Simulation summary

At the r²SCAN level, Cd3Hg2Zn3S8 (P3m1, no. 156) (uniaxial strain ε = -1% along [0001]) shows a mean electron effective mass of 0.14 electron masses.

According to LDA, Cs4RbCuSb2 (R-3m) has a mean electron effective mass of 0.16 electron masses.